First-principles data

| Crystal | Space group | Functional | Remark | Result |
|---|---|---|---|---|
| Ca2Pd6As | C2/m, #12 | DFT (r2SCAN) | metallic, and in good metals electrons carry most of the heat | Pugh ratio (K/G) 3.59; longitudinal sound velocity 4.36 km/s; shear-wave speed c_s 1.97 km/s; mean acoustic wave velocity 2.22 km/s; Debye temperature T_D 252 K; theoretical minimum κ_L 0.67 W/(m·K) |
| CaAu4Sb | F-43m, #216 | DFT (r2SCAN) | - | ħω_p 3.62 eV; square root of the mean-square Fermi velocity 5.27 ×10⁵ m/s; ρ·λ 20.2 ×10⁻¹⁶ Ω m² |